DFT results

Q: What does HSE06-D3(BJ)//r2SCAN+rVV10 with a ωB97M-V cluster correction give for the etch step (*O)3SiF + HF(g) → (*O)2SiF2 + *OH (HF breaking the Si-O back bond, with a neighbouring group of the surface as the proton's relay) on α-quartz SiO₂(10-10) with 7.6 × 10¹⁴ vicinal silanols cm⁻² (cell area 1.31 nm²) (remark: not checked against measurements)?
A: The adsorption energy E_ads before reaction (negative = exothermic) is -0.65 eV and the ΔE_rxn from isolated reactants to product is -0.33 eV.

Q: What does RPBE//r2SCAN+rVV10 give for the reaction O-H* + Ta(NtBu)(NEt2)3 → O-Ta(NtBu)(NEt2)2* + HNEt2 (first ligand exchange) on amorphous HfO₂ with an areal OH density of 6.7 groups/nm² (1.19 nm² supercell) (remark: not checked against measurements; one patch of a glass that a learned potential made)?
A: The E_ads before reaction (negative = bound) is 1.27 eV and the ΔE_rxn from the separated reactants to the separated products, at the most favourable site found is -0.47 eV.